| crystal | system | theory | remark | result |
|---|---|---|---|---|
| SiO2(101) (α-cristobalite, 4.9 F/nm²) | etch step (*O)2SiF2 + FNO(g) → (*O)SiF3 + *ONO (FNO breaking the Si-O back bond; once the site has reacted with 1 HF), supercell cross-section 1.63 nm² | r2SCAN+rVV10 | not checked against measurements | ΔE_ads prior to reaction (< 0 when bound) -0.21 eV; E(product) − E(separated reactants) -0.29 eV; E(product) − E(separated reactants) at the best site found -0.39 eV |
| chlorine-passivated silicon (001) 2×1 surface at +1.5% strain parallel to the surface | reaction H(g) + Cl* → HCl(g) (abstraction by a radical) at a surface Si atom, periodic surface cell, 2.44 nm² | HSE06-D3(BJ)//r2SCAN+rVV10 with a CCSD(T) cluster correction | not checked against measurements | adsorption energy of the reactant before it reacts (negative values mean binding) -0.01 eV; ΔE_rxn from the separated reactants to the separated products -0.37 eV; energy change from separated reactants to products still adsorbed on the surface -0.51 eV; energy of desorption of the gaseous product 0.14 eV |